Simulation summary

1. Cs2Gd6N2Te7 in C2/m: r²SCAN+rVV10 electron occupation of the 2p subshell per nitrogen atom 4.0, centroid of the occupied N 2p PDOS (E_VBM = 0) -2.14 eV, electron occupation of the 5s subshell per tellurium atom 1.7, centroid of the occupied Te 5s PDOS (E_VBM = 0) -10.37 eV, electron occupation of the 5p subshell per tellurium atom 4.7, centroid of the occupied Te 5p PDOS (E_VBM = 0) -1.84 eV
2. Pb2Rh2O7 in Fd-3m: DFT-r2SCAN electron occupation of the 6s subshell per lead atom 1.3, centroid of the occupied Pb 6s PDOS (E_VBM = 0) -6.77 eV, electron occupation of the 6p subshell per lead atom 0.9, centroid of the occupied Pb 6p PDOS (E_VBM = 0) -4.29 eV, electron occupation of the 4d subshell per rhodium atom 7.0, centroid of the occupied Rh 4d PDOS (E_VBM = 0) -2.67 eV
3. La2BC2 in I4/mmm: DFT-r2SCAN electron occupation of the 5d subshell per lanthanum atom 1.9, centroid of the occupied La 5d PDOS (E_F = 0) -2.80 eV, electron occupation of the 4f subshell per lanthanum atom 0.2, centroid of the occupied La 4f PDOS (E_F = 0) -2.08 eV, electron occupation of the 2p subshell per boron atom 2.3, electron occupation of the 2p subshell per carbon atom 3.3
4. In2AmTe4 in Cccm: r²SCAN+rVV10 electron occupation of the 5s subshell per tellurium atom 1.7, centroid of the occupied Te 5s PDOS (E_F = 0) -11.61 eV, electron occupation of the 5p subshell per tellurium atom 4.3, centroid of the occupied Te 5p PDOS (E_F = 0) -3.03 eV